[HSE06] In3Ag3Ni4 (P-3m1), neutral antisite In on the Ag sublattice (InAg) (11-fold site), 30-atom host supercell, chemical potentials taken from the elemental phases (remark: doubtful: it includes the strain energy of another functional's geometry): defect formation energy = -0.87 eV
[PBEsol] Ca2RaAs2 (P-3m1): shear modulus (Hill average) = 21.19 GPa, Young's modulus (Hill average) = 53.58 GPa, elastic constant C11 = 64.36 GPa, elastic constant C12 = 29.58 GPa, elastic constant C13 = 25.43 GPa
[r2SCAN] Pb2SnSTeSe (Cmcm): hole mass (harmonic mean over directions) = 0.127 m_e
[HSE06] TaHf2Si2 (100) surface (P4/mbm), 6.8 Å thick (remark: doubtful: it includes the strain energy of another functional's geometry): surface energy = 2.86 J/m²
[MS0] AuPd9Co2 (P4/mmm), Ni incorporated on the Co sublattice (NiCo), sublattice concentration 1/8 (remark: doubtful: it includes the strain energy of another functional's geometry): substitution energy = -5.18 eV
[PBEsol] TiIrPt2 (P4/mmm), Ag substituting for Pt, 1 in 16: substitution energy = 1.49 eV
[r2SCAN] SnPtMg (10-10) surface (P-62m), 4.3 Å thick: surface energy = 1.05 J/m²
[PBEsol] HfCoSi (I4/mmm), (100) surface, 7.4 Å film: work function = 4.31 eV
[r2SCAN] IrTiSr (100) surface (P4/nmm), 10.7 Å thick: density of states within about 0.2 eV of the Fermi level = 0.998 states/eV per atom
[HSE06] In3Ga2As3Sb2 (Imm2), (010) surface, 6.5 Å film: ionization potential = 4.68 eV
[LDA] famatinite Cu3SbS4 (I-42m), Au incorporated on the Sb sublattice (AuSb), sublattice concentration 1/4 (remark: doubtful: it includes the strain energy of another functional's geometry): substitution energy = 1.20 eV
[HSE12s] K2MgH4 (I4/mmm), (001) surface, 13.4 Å film (remark: doubtful: it includes the strain energy of another functional's geometry): surface energy = 0.12 J/m²
[BLYP] In4Ag2PdBa (10-10) surface (R-3m), 6.7 Å thick (remark: doubtful: it includes the strain energy of another functional's geometry): surface energy = 0.38 J/m²
[r2SCAN] V2Se3 (Cm), (010) surface, 10.3 Å film (remark: doubtful: the reference from which the result counts may be unsound): surface energy = -0.35 J/m²
[HSE06] CuTaGe2 (P4/nmm), neutral antisite Ge on the Cu sublattice (GeCu), 32-atom host supercell, chemical potentials taken from the elemental phases (remark: doubtful: it includes the strain energy of another functional's geometry): defect formation energy = 2.62 eV
[r²SCAN+rVV10] FePt3Ga (C2/c): net moment = 0.78 μB per atom
[PBEsol] GaIn6Ca (P4/mmm): density of states within about 0.4 eV of the Fermi level = 0.441 states/eV per atom
[PBEsol+D3] Bi3Sb5O14 (P1): hole mass (harmonic mean over directions) = 2.250 m_e
[r2SCAN] manganese monoboride (Cmcm), Zr incorporated on the Mn sublattice (ZrMn), sublattice concentration 1/12: density of states within about 0.4 eV of the Fermi level = 0.379 states/eV per atom, spin polarisation near the Fermi level = 9.30 %, net spin moment of the cell = 23.07 μB, largest spin moment on one atom = 2.324 μB
[PBEsol] TlCaSbCl6 (P312): energy of formation = -1.45 eV per atom
[SOGGA11] half-Heusler TiPtGe (F-43m), Cr substituting for Ti, 25% Cr: net spin moment of the cell = 2 μB, largest spin moment on one atom = 2.590 μB
[r2SCAN] HfTeH2 (R3m): computed widest gap near the Fermi level = 0.538 eV, computed gap between filled and empty levels = 0.538 eV
[TPSSh] ordered FeSi1.25Ge0.75 (C2): energy of mixing from FeGe2 and FeSi2 in the P42/mnm structure = 15.96 meV/atom
[r²SCAN+rVV10] NbTi3C2N2 (R3m): computed band gap = 0.00 eV